shorted PbTiO3-based FeCAP (P4mm phase, (001) orientation) with Pt(001) electrodes, 17 cation planes thick, ending in PbO, fcc Pt strained to fit the film, abrupt single-domain model, at the interface that the polarization points away from | r2SCAN+rVV10 (remark: not checked against measurements) | area-normalised count of contacts from film oxygen to electrode platinum: 6.6 per nm² | shortest distance from a film oxygen atom to an electrode platinum atom: 1.98 Å | average length of interfacial contacts between O atoms of the film and Pt atoms of the electrode: 1.98 Å | area-normalised count of contacts from film lead to electrode platinum: 6.6 per nm² | shortest distance from a film lead atom to an electrode platinum atom: 2.75 Å | average length of interfacial contacts between Pb atoms of the film and Pt atoms of the electrode: 2.75 Å
shorted BaTiO3-based FeCAP (P4mm phase, (001) orientation) with Pt(001) electrodes, 25 cation planes thick, ending in TiO2, fcc Pt strained to fit the film, abrupt single-domain model, at the interface that the polarization points away from | r2SCAN+rVV10 (remark: not checked against measurements) | area-normalised count of contacts from film oxygen to electrode platinum: 12.7 per nm² | shortest distance from a film oxygen atom to an electrode platinum atom: 2.11 Å | average length of interfacial contacts between O atoms of the film and Pt atoms of the electrode: 2.11 Å | area-normalised count of contacts from film titanium to electrode platinum: 25.4 per nm² | shortest distance from a film titanium atom to an electrode platinum atom: 2.92 Å | average length of interfacial contacts between Ti atoms of the film and Pt atoms of the electrode: 2.92 Å